one Au atom on free-standing monolayer GaSe with one Se vacancy in the upper face was studied in HSE06+rVV10 on r2SCAN+rVV10 geometries (remark: the same calculation in r2SCAN+rVV10 missed its lab check; the highest hop lies on one face, not in the crossing), where its relative energy of the permeation transition state (reference: isolated atom) equals -0.59 eV and its energy of the penetration transition state referenced to the adatom on the pristine sheet equals 0.19 eV.
an isolated S atom on suspended pristine monolayer h-BN was studied in r2SCAN+rVV10 (remark: r2SCAN+rVV10 missed the one such barrier measured; bonds of the sheet break open), where its transition-state energy E$_{TS}$ for penetration (isolated-atom reference) equals 5.86 eV.